First-principles data

orthorhombic AlGaS2Se in Cmc21, no. 36 (-1.6% biaxial strain in the (010) plane) was studied in r2SCAN+D3(BJ), where its computed energy gap equals 2.67 eV. Within HSE12s, CdGeTeO6 in P312 is found to have a computed energy gap of 4.25 eV. rhombohedral SrGeF in R-3m, no. 166 was studied in PBEsol+D3, where its computed energy gap equals 0.66 eV. Ni3Sn2Sb in P4/mmm was studied in DFT-HSE06, where its computed energy gap equals 0.00 eV.